Simulation summary

When Hf0.5Zr0.5O2 + 6.25 at.% Ge (cation basis), orthorhombic Pbca, antipolar (epitaxial constraint: polar phase (001), biaxial strain +2%, orientation of lowest energy for this phase, 1 SQS, Hf15Zr15Ge2O64) is calculated with HSE06 on r²SCAN+rVV10 geometries (remark: not checked against measurements), the calculated VBM–CBM gap (counting any defect levels) is 4.9 eV.
We ran HSE06 on r²SCAN+rVV10 geometries on α-PbO2-type TiO2 with 2 Dy substituted for Ti and 1 O vacancy per 12 formula units (lowest-energy configuration found, zero stress, space group P1) (remark: not checked against measurements; the α-PbO2-type cell is partly reconstructed; the α-PbO2-type cell's phonons weren't tested; 4f levels left out) and found that its calculated VBM–CBM gap is 4.3 eV.
When a bilayer of MoSSe (Se-Mo-S from the bottom) on MoSe2 in AbA BaB stacking (sites lettered from the bottom, anions in capitals, strained to a common lattice) is calculated with LDA (remark: not checked against measurements), the calculated VBM–CBM gap is 1.1 eV.
When the rutile phase of TiO2 (epitaxial (111) film fully strained on IrO2, C2/m phase) is calculated with DD-PBE0 on r²SCAN+rVV10 geometries (remark: not checked against measurements; its symmetry isn't settled), the calculated VBM–CBM gap is 3.1 eV.
We ran r²SCAN on Ca and Sn co-doped wurtzite GaN (8.33% and 8.33% of cation sites, respectively) (fully relaxed, single Ga40Ca4Sn4N48 SQS) (remark: the same calculation in HSE06 missed its lab check) and found that its calculated VBM–CBM gap (counting any defect levels) is 1.5 eV.
We ran HSE06 on r²SCAN+rVV10 geometries on In-substituted wurtzite GaN (25% cation-site substitution) (zero pressure, single Ga36In12N48 SQS realization, lowest switching path found with all atoms free to move independently, 48 f.u.) and found that its calculated VBM–CBM gap (at the transition state) is 2.3 eV.
When tetragonal (P42/nmc) HfO2 with Y on 6.25% of the cation sites, Ti on 3.12% of the cation sites and compensating vacancies on 1.56% of the O sites (stress-free, one quasi-random Hf29Y2TiO63 cell) is calculated with HSE06 (remark: not checked against measurements; the tetragonal cell is distorted, and is tetragonal only on average), the calculated VBM–CBM gap (counting any defect levels) is 5.5 eV.
We ran HSE06 on r²SCAN+rVV10 geometries on silicon-doped wurtzite Al0.75Sc0.25N (6.25% of the cation sites) with 2.08% compensating cation vacancies ((0001) film, +3% biaxial strain, one Al32Sc12Si3N48 SQS) (remark: this method missed its lab check) and found that its calculated VBM–CBM gap (counting any defect levels) is 3.9 eV.